Ba2TiSnO6 [Fm-3m] / MS1 / volume per atom 14 Å3/atom
HfNb₂C₂ [C2/m, No. 12] / HSE06 / volume per atom 14 Å3/atom
zirconium diselenide [P2₁/m, No. 11] / PBEsol / volume per atom 23 Å3/atom
Ba₃SnS₄O [R3m, No. 160] / PBEsol / volume per atom 29 Å3/atom
Cu2CdSnTe3S [Cm] / r2SCAN+D3(BJ) / volume per atom 27 Å3/atom
NbW3 [P4/mmm] / PET-OMAD-S (machine-learned potential) / volume per atom 16 Å3/atom
MgScNO [P4/mmm, No. 123] / r2SCAN+D3(BJ)-ATM / volume per atom 10 Å3/atom
Li8SF6 [R-3] / HSE06 / volume per atom 11 Å3/atom
HgZnSe2 [Cm], at 1 GPa / r2SCAN / volume per atom 25 Å3/atom
LaYCN2O2 [P3m1], at 10 GPa / SevenNet-l3i5 (machine-learned potential) / volume per atom 14 Å3/atom
Sn3CdSSe3 [R3m] / HSE06 (remark: doubtful: the cells may differ in a second way, such as a distortion that only some of them made, so their differences needn't come from the stated change) / volume per atom 26 Å3/atom
NbVB2 [Pmc21] / PET-OMat-S (machine-learned potential) / volume per atom 10 Å3/atom
Cu₂GeS₄ [I4̄2m, No. 121] / r2SCAN / volume per atom 19 Å3/atom
WTaSi2C4 [P3m1] / HISS / volume per atom 12 Å3/atom
Pt2IrAg [Pmmm] / vdW-DF3-opt2 / volume per atom 15 Å3/atom
GaAl3N3P [Amm2], at 10 GPa / ωB97X / volume per atom 12 Å3/atom